According to RPBE on rescaled r²SCAN geometries, the V_Ta–Br complex in TaN [P6̄2m, #189] (the lowest of the inequivalent Ta sites, Br next to 6 N and 1 Ta, including the vacancy's formation, Br taken from Br2 gas, removed Ta referred to the pure element) (remark: not checked against measurements) has a solution energy without ZPE correction of 7.00 eV and an energy of dissolution (r2SCAN ZPVE included) of 7.02 eV.

According to DFT (r2SCAN), titanium substituting for vanadium (Ti_{V}) in V₂N [P3̄1m, #162] (remark: not checked against measurements) has a Ti impurity formation energy, referenced to bulk Ti and bulk V of -0.58 eV.

According to DFT (r2SCAN), substitutional rhodium (RhNb) in Nb [Im3̄m, #229] (remark: not checked against measurements) has a heat of solution of Rh from bulk rhodium of -1.38 eV.

At the optB86b-vdW on r²SCAN geometries level, Hf on Si's site in TaSi2 [P6222] (remark: not checked against measurements) shows a Hf impurity formation energy, referenced to bulk Hf and bulk Si of 1.67 eV.

At the PBEsol on rescaled r²SCAN geometries level, the V_Nb–O complex in NbN [P6̄m2, #187] (O next to 2 Nb and 4 N, including the vacancy's formation, O taken from O2 gas, removed Nb referred to the pure element) (remark: not checked against measurements) shows a solution energy without ZPE correction of 3.01 eV and an energy of dissolution (r2SCAN ZPVE included) of 3.07 eV.

According to PBEsol on r²SCAN geometries, platinum at an interstitial site (Ptᵢ) in Ni₂Si [Pnma, #62] (remark: not checked against measurements; it pushes an atom of Ni off its site) has a heat of solution of Pt from bulk platinum of 3.20 eV.

According to optB86b-vdW on r²SCAN geometries, hafnium substituting for silicon (HfSi) in ZrSi₂ [Cmcm, #63] (the lowest of the inequivalent sites, rich limits set by the pure elements or spontaneous vacancies, ignoring other compounds) (remark: not checked against measurements) has a solution energy of Hf under Zr-rich conditions, relative to bulk Hf of 0.25 eV and a solution energy of Hf under Si-rich conditions, relative to bulk Hf of 1.26 eV.

At the DFT (r2SCAN) level, bromine at an interstitial site (Brᵢ) in RuAl [Pm3̄m, #221] (most stable site, Br next to 2 Al and 4 Ru, host Al displaced off the lattice sites, Br taken from Br2 gas) (remark: not checked against measurements; the small cell strains the interstitial, raising its energy) shows a solution energy without ZPE correction of 6.93 eV and a dissolution energy including zero-point vibrational energy of 6.97 eV.

At the PBEsol on r²SCAN geometries level, a single interstitial Ni atom in a-As₂Se₃ (charge 0, mean over cells' lowest sites) (remark: not checked against measurements; a learned potential made the glass; the guest binds to a flaw of the glass in some cells) shows an insertion energy relative to bulk Ni of -0.39 eV and a solution energy relative to a free Ni atom of -5.85 eV.

At the RPBE on r²SCAN geometries level, nickel at an interstitial site (Niᵢ) in ZrC [Fm3̄m, #225] (remark: not checked against measurements) shows a heat of solution of Ni from bulk nickel of 4.34 eV.

At the r²SCAN+rVV10 on rescaled r²SCAN geometries level, iodine at an interstitial site (Iᵢ) in TiSi₂ [Fddd, #70] (most stable site, I takes a site of Si and pushes that atom out, I next to 5 Ti and 10 Si, host Si displaced off the lattice sites, I taken from HI with release of H2) (remark: not checked against measurements; the small cell strains the interstitial, raising its energy) shows a solution energy without ZPE correction of 4.68 eV and an energy of dissolution (r2SCAN ZPVE included) of 4.70 eV.

At the rev-vdW-DF2 on r²SCAN+rVV10 geometries level, one Ne atom in amorphous InGaZnO4 (at one cell's lowest site, centred 2.15 Å from the nearest atom of the undisturbed glass, closest contact Ne to O 2.40 Å) (remark: not checked against measurements; a learned potential made the glass) shows an insertion energy (from the gas phase, negative when bound) of 0.84 eV.

At the DFT (r2SCAN) level, substitutional lithium (LiRe) in Re [P6₃/mmc, #194] (remark: not checked against measurements) shows a heat of solution of Li from bulk lithium of 1.51 eV.

At the optB86b-vdW on r²SCAN geometries level, silicon substituting for nitrogen (Si_{N}) in VN [P6̄m2, #187] (remark: not checked against measurements) shows a Si impurity formation energy, referenced to bulk Si and N₂ of 6.76 eV.

At the r²SCAN+rVV10 on r²SCAN geometries level, a single interstitial Co atom in a-TeO₂ (charge +2, Fermi level at mid-gap, mean over cells' lowest sites) (remark: not checked against measurements; a learned potential made the glass) shows an insertion energy relative to bulk Co of -0.50 eV and a solution energy relative to a free Co atom of -5.40 eV.

At the PBEsol on r²SCAN geometries level, antimony substituting for niobium (SbNb) in NbC [Fm3̄m, #225] (remark: not checked against measurements; the ideal crystal is unstable in this method) shows a Sb impurity formation energy, referenced to bulk Sb and bulk Nb of 5.89 eV.

At the PBEsol on r²SCAN geometries level, a single interstitial Ag atom in a-AlN (charge +1, Fermi level at mid-gap, mean over cells' lowest sites) (remark: not checked against measurements; a learned potential made the glass; the glass settled further in some cells) shows an insertion energy relative to bulk Ag of 1.56 eV and a solution energy relative to a free Ag atom of -1.52 eV.

At the optB86b-vdW on r²SCAN geometries level, Fe on Ir's site in IrO2 [P42/mnm] (rich limits set by the pure elements or spontaneous vacancies, ignoring other compounds) (remark: not checked against measurements) shows a solution energy of Fe under Ir-rich conditions, relative to bulk Fe of -1.10 eV and a solution energy of Fe under O-rich conditions, relative to bulk Fe of -3.94 eV.

At the DFT (r2SCAN) level, chromium substituting for aluminum (CrAl) in ScAl [Pm3̄m, #221] (rich limits set by the pure elements or spontaneous vacancies, ignoring other compounds) (remark: not checked against measurements) shows a solution energy of Cr under Sc-rich conditions, relative to bulk Cr of -0.07 eV and a solution energy of Cr under Al-rich conditions, relative to bulk Cr of 0.91 eV.

At the DFT (r2SCAN) level, rhodium substituting for silicon (RhSi) in WSi₂ [I4/mmm, #139] (remark: not checked against measurements; may not be converged with the cell's size) shows a Rh impurity formation energy, referenced to bulk Rh and bulk Si of 2.25 eV.

According to DFT (r2SCAN), V on Mo's site in Mo3Al [Pm-3n] (remark: not checked against measurements) has a V impurity formation energy, referenced to bulk V and bulk Mo of -0.18 eV.

At the optB86b-vdW on r²SCAN geometries level, manganese substituting for titanium (MnTi) in TiTaN₂ [I4₁/amd, #141] (an ordered alloy) (remark: not checked against measurements) shows a Mn impurity formation energy, referenced to bulk Mn and bulk Ti of 3.12 eV.

At the RPBE on r²SCAN geometries level, Li on Al's site in IrAl [Pm-3m] (remark: not checked against measurements; may not be converged with the cell's size) shows a Li impurity formation energy, referenced to bulk Li and bulk Al of -0.13 eV.

According to DD-PBE0 on r²SCAN geometries, a single interstitial Ge atom in a-AlN (charge 0, mean over cells' lowest sites) (remark: not checked against measurements; a learned potential made the glass) has a solution energy relative to a free Ge atom of -1.59 eV.

According to r²SCAN+rVV10 on r²SCAN geometries, an extra Mo atom in amorphous SrTiO3 (charge +3, Fermi level at mid-gap, mean over cells' lowest sites) (remark: not checked against measurements; a learned potential made the glass) has an insertion energy relative to bulk Mo of -0.66 eV and a solution energy relative to a free Mo atom of -6.64 eV.

At the DFT (r2SCAN) level, Rh interstitial in hydrogenated amorphous silicon carbonitride (a-SiCN:H, 21 at.% H) (charge -1, Fermi level at mid-gap, mean over cells' lowest sites) (remark: not checked against measurements; the glass is a bond-switching model; the guest binds to a flaw of the glass in some cells) shows an insertion energy relative to bulk Rh of -1.01 eV and a solution energy relative to a free Rh atom of -6.42 eV.

At the PBEsol on r²SCAN geometries level, manganese substituting for niobium (MnNb) in Nb₄N₃ [I4/mmm, #139] (the lowest of the inequivalent sites, rich limits set by the pure elements or spontaneous vacancies, ignoring other compounds) (remark: not checked against measurements) shows a solution energy of Mn under Nb-rich conditions, relative to bulk Mn of 2.02 eV and a solution energy of Mn under N-rich conditions, relative to bulk Mn of -0.01 eV.

According to RPBE on rescaled r²SCAN geometries, the V_Si–B complex in MoSi₂ [I4/mmm, #139] (B next to 5 Si and 5 Mo, including the vacancy's formation, B taken from α-rhombohedral B, removed Si referred to the pure element) (remark: not checked against measurements; vacancy energies converge slowly with the cell's size in this crystal) has a solution energy without ZPE correction of 1.56 eV.

At the DFT (r2SCAN) level, an extra Sb atom in amorphous La2O3 (charge +5, Fermi level at mid-gap, mean over cells' lowest sites) (remark: not checked against measurements; a learned potential made the glass; charge or spin leaves the guest in some cells; an electronic state is unsure; the glass settled further in some cells) shows an insertion energy relative to bulk Sb of 1.77 eV and a solution energy relative to a free Sb atom of -0.77 eV.

At the r²SCAN+rVV10 on r²SCAN geometries level, a single interstitial Ir atom in a-Hf₂Si₂O₅N₂ (charge 0, mean over cells' lowest sites) (remark: not checked against measurements; a learned potential made the glass) shows an insertion energy relative to bulk Ir of 2.70 eV and a solution energy relative to a free Ir atom of -4.88 eV.

According to optB86b-vdW on r²SCAN geometries, rhodium substituting for osmium (RhOs) in OsAl [Pm3̄m, #221] (rich limits set by the pure elements or spontaneous vacancies, ignoring other compounds) (remark: not checked against measurements) has a solution energy of Rh under Os-rich conditions, relative to bulk Rh of -1.38 eV and a solution energy of Rh under Al-rich conditions, relative to bulk Rh of -2.12 eV.

According to r²SCAN+rVV10 on r²SCAN geometries, an excess Be atom dissolved in porous OSG (SiCOH) at two methyl groups per three Si (charge +2, Fermi level at mid-gap, mean over cells' lowest sites) (remark: not checked against measurements; the glass is a bond-switching model) has an insertion energy relative to bulk Be of 1.86 eV and a solution energy relative to a free Be atom of -2.02 eV.